DFT results

1. tetragonal BaMgIn$_3$ (I$\bar{4}$m2): DFT (PBEsol) phonon resistivity ρ$_{ph}$ perpendicular to c at room temperature 26.24 μΩ·cm, phonon resistivity ρ$_{ph}$ parallel to c at room temperature 52.44 μΩ·cm, electron-phonon coupling constant λ 0.437, electronic mean free path at room temperature 8.611 nm
2. CuRuCo4Ni4 (P2/m): r2SCAN meta-GGA crystallographic density D$_x$ 9.520 g/cc, mean nearest-neighbor separation 2.455 Å, length of lattice vector a 4.354 Å, lattice parameter b 2.482 Å, cell length c 10.36 Å, β (conventional cell) 98.19 deg